DFT results

| compound | space group | system | functional | remark | computed bandgap [eV] |
|---|---|---|---|---|---|
| HfSSe | Cm | - | HSE06+D3 | - | 1.37 |
| PtLa2N2(110) surface | I4/mmm | film 10.5 angstroms in thickness | vdW-DF-cx | - | 0.00 |
| LaCa2N2(11-20) surface | R-3m | film 5.5 angstroms in thickness | r2SCAN+SOC | - | 0.00 |
| Au2Y | I4/mmm | - | HSEsol | - | 0.00 |
| Al6Zn2Rh(10-10) surface | P-62m | film 18.4 angstroms in thickness | DFT (r2SCAN) | - | 0.00 |
| CaAg4Sb | F-43m | - | hybrid DFT (HSE06) | - | 0.00 |
| AgCu2LiO4 | Pmm2 | - | hybrid DFT (HSE06) | doubtful: a missing or small moment may come from starting with too little spin, or none | 0.00 |
| Sc2TeSe | R-3m | - | HISS | - | 0.00 |